transition-state theory on HSE06-D3(BJ)//r²SCAN+rVV10 predicts that Mo(CO)6 adsorbed on aminated (001) surface of monoclinic HfO2 with bridging NH2 and OH densities of 3.8 and 3.8 nm⁻², respectively (1.06 nm² cell) (remark: not checked against measurements; the slab has a lower form) has an Arrhenius activation energy for molecular desorption (250 °C) of 0.65 eV, a log10 k_des (k_des in s⁻¹) for desorption of the intact molecule at 150 °C of 9.2, a log10 k_des (k_des in s⁻¹) for desorption of the intact molecule at 250 °C of 10.7, a log10 k_des (k_des in s⁻¹) for desorption of the intact molecule at 350 °C of 11.7 and a log10 k_des (k_des in s⁻¹) for desorption of the intact molecule at 450 °C of 12.4.